With LAK on r2SCAN geometries, we obtain for an O atom (bonded to 1 In, 1 Ga and 1 Zn; 3.86 Å from the defect) at interstitial H (charge -1; as H on metal; nearest metals Ga at 1.6 Å, Zn at 2.4 Å, Ga at 3.3 Å, Zn at 3.4 Å and Zn at 3.5 Å) in amorphous InGaZnO4 of low density (4.75 g/cm³) (remark: such values missed their lab check; a learned potential made the glass; usually not the lowest form at this charge) a quadrupole coupling C_Q of ¹⁷O of -4.09 MHz.